Calculated properties

At the HSE06 on r²SCAN geometries level, 3C-SiC (F-43m) with V on 3.12% of the Si sites (1.5×10²¹ cm⁻³) (periodic array of neutral dopants, at the undoped r2SCAN lattice, site symmetry -42m, no spin-orbit coupling) (remark: not checked against measurements; another form is close in energy, and other methods may prefer it) shows an average energy of the lowest minority-spin V d-like level in the conduction band referenced to the VBM of 3.15 eV, an Ed,min − EV for the lowest minority-spin V d level in the conduction band of 3.13 eV, a top of the lowest V d level in the minority-spin channel of the conduction band above the valence band maximum of 3.16 eV, an occupation of the lowest V d level in the conduction band in the minority-spin channel of 0.0 % and a V weight of the lowest minority-spin V d level in the conduction band of 29 %.